{"compound": "Bi4ZnLa2", "space_group": "P-4m2, no. 115", "method": "r2SCAN+rVV10", "volume [Å³ per atom]": 30.5}
{"compound": "Na2MgHf(PO4)2(SO4)", "space_group": "Cc", "system": "(100) surface", "method": "r2SCAN meta-GGA", "remark": "perhaps lowered by a distortion", "surface energy [J/m²]": 0.86}
{"compound": "cubic strontium zirconate", "method": "r2SCAN meta-GGA", "net magnetic moment [μB per atom]": 0.00}
{"compound": "Cu3SI2", "space_group": "Imm2, no. 44", "method": "r2SCAN meta-GGA", "shear modulus [GPa]": 18, "Young's modulus [GPa]": 48}
{"compound": "Cs12K3Au4", "space_group": "Im-3m", "system": "(310) surface", "method": "r2SCAN meta-GGA", "surface energy [J/m²]": 0.11}
{"compound": "α-strontium cyanamide", "method": "HSE06 hybrid DFT", "calculated band gap [eV]": 4.84}
{"compound": "murdochite-type Ni6MnO8", "space_group": "Fm-3m", "method": "Boltzmann equation in r2SCAN+U", "remark": "without scattering by spins", "ratio of the best direction's lattice thermal conductivity to the worst's at 300 K by the Boltzmann equation in r2SCAN+U": 1.00, "lattice thermal conductivity in r2SCAN+U at 300 K in the worst direction [W/(m K)]": 16.7, "mean lattice thermal conductivity at 300 K by the Boltzmann equation in r2SCAN+U [W/(m K)]": 16.74}
{"compound": "Zn2HgTe3", "space_group": "Cc, no. 9", "method": "DD-RSH-CAM with spin-orbit coupling", "calculated excess of the least direct gap over the band gap by DD-RSH-CAM [eV]": 0.00}